Simulation summary

compound & space group & system & experiment & method & remark & result \\
\hline
BaAs3 & P21/c & - & - & DFT-PBEsol & doubtful & hole effective mass m_h* harmonically averaged over directions 0.546 m_0 \\
Al₂Cr₃HfC₂ & P3m1 & - & - & DFT-HSE06 & - & density of states within about 0.2 eV of the Fermi energy 0.263 states/eV per atom; Hill shear modulus 140.9 GPa; E_VRH 339.5 GPa; stiffness matrix element C11 372.7 GPa; stiffness matrix element C12 90.54 GPa; stiffness matrix element C13 118.1 GPa \\
PtFe₇ & Cmmm & - & - & MACE-MPA-0 (machine-learned potential) & - & volume per atom 12.6 A^3/atom \\
A15 iron & - & - & Fe (γ, Fm-3m): ordered moment = 0.7 μB (for Fe, neutron diffraction) & DFT (LDA) & - & density of states within about 0.2 eV of the Fermi energy 1.755 states/eV per atom; spin polarization near the Fermi level 41.91 %; maximum atom-resolved spin moment 1.891 μB \\
ordered MoReS₂.₅Te₀.₅Se & Pm & - & - & r²SCAN+D3(BJ) & - & density of states within about 0.4 eV of the Fermi energy 0.420 states/eV per atom \\
Pd₃Y₂Zn & P4/mmm & biaxial ε_∥ = -2%, (001) plane & - & DFT (LDA) & - & volume per atom 17.7 A^3/atom \\
TlOBr & Pmmn & - & - & PET-OMAD-S+D3(BJ) (machine-learned potential) & - & Hill shear modulus 16.93 GPa; E_VRH 44.14 GPa; Poisson's ratio (Hill) 0.303 \\
AlNiCoSi₂ & Pm & - & - & DFT (LDA) & - & density of states within about 0.4 eV of the Fermi energy 0.235 states/eV per atom \\
Al₁₂Ni₃CuNb₈ & R3̄m & - & - & DFT-HSE06 & - & density of states within about 0.4 eV of the Fermi energy 0.352 states/eV per atom \\
Cu₄KS₃ & P4/mmm & biaxial ε_∥ = +1%, (001) plane & unstrained Cu4KS3 (Cu4KS3 type, P4/mmm): a = 3.899, c = 9.262 Å; unstrained Cu4KS3 (tetragonal, P4/mmm): density = 4.565 g/cm³ (X-ray density) & DFT-r2SCAN & - & length of lattice vector a 3.889 Å; unit-cell edge length c 9.214 Å; mass per unit volume 4.639 g/cm^3; mean NN distance 2.447 Å; distance from copper to the closest atom in its first coordination shell 2.298 Å; longest center-to-vertex distance in the Cu coordination polyhedron 2.931 Å \\
Hf4FeCuP2 & Pm & +3% uniaxial strain along [001] & - & DFT-r2SCAN & - & volume per atom 16.4 A^3/atom \\
Mo3WO12 & Cm & - & - & r²SCAN+rVV10 & - & distance from molybdenum to the closest atom in its first coordination shell 1.671 Å; longest center-to-vertex distance in the Mo coordination polyhedron 2.143 Å \\